O10Ta3V (Amm2, #38), neutral O vacancy (site 5 of 6), 28-site supercell by WC => net spin moment of the cell 2 μB, largest spin moment on one atom 0.908 μB
lithium hydroxide (P4/nmm, #129), neutral Li vacancy, 48-site supercell by r²SCAN+D4 => net spin moment of the cell 1 μB, largest spin moment on one atom 0.072 μB
ordered Mg0.25Cd0.5Zn0.25S (P3m1, #156), Cu at the Zn position, 1 out of 4 by optB88-vdW (remark: doubtful: the moment doesn't fit the electron count, so bands are partly filled on this k-mesh) => net spin moment of the cell 0.556 μB, largest spin moment on one atom 0.187 μB
wurtzite magnesium telluride, Br at the Te position, doped at 1 in 18, biaxially strained by -0.5% in the (0001) plane by PBE+D3 (remark: doubtful) => net spin moment of the cell 0.485 μB, largest spin moment on one atom 0.045 μB
silica (C2/c, #15), N at the O position (site 3 of 3), dopant: N, 12.5% by DFT-PBEsol => net spin moment of the cell 1 μB, largest spin moment on one atom 0.530 μB
ReNCl4 (I4), C substituting for N, 1 in 4 by DFT-r2SCAN => net spin moment of the cell 1 μB, largest spin moment on one atom 0.224 μB
Li2BaTa2O7 (I4/mmm), neutral Li vacancy, 24-atom cell by DFT-PBEsol => net spin moment of the cell 0.909 μB, largest spin moment on one atom 0.129 μB
Al2GaN3 (Cm, #8), neutral Al vacancy (site 4 of 4), 36-site supercell by DFT-PBEsol (remark: doubtful: two programs disagree under PBEsol) => net spin moment of the cell 3 μB